Simulation summary

* a-HfO2 (6.7 OH/nm²), reaction [C6H5O3P]H* + HfCl4 → [C6H5O3P]HfCl3* + HCl at a full inhibitor layer of phenylphosphonic acid (bound by PhPO3H2 + OH* → PC6H5O3* + H* + H2O; 3.3 per nm²), less one molecule per cell,, 1.19 nm² cell, gas at 10 Pa: transition-state theory on HSE06-D3(BJ)//r2SCAN+rVV10 (remark: not checked against measurements; one patch of a glass that a learned potential made; with estimated vibrations) Arrhenius activation energy of the surface reaction starting from the adsorbed state at 250 °C 0.62 eV, log10 of the first-order rate constant for reaction of the adsorbed species, in s⁻¹, at 250 °C 7.1, log10 of the reverse rate constant in s⁻¹ at 250 °C 10.0, log10 of the reactive sticking probability at 250 °C 0.0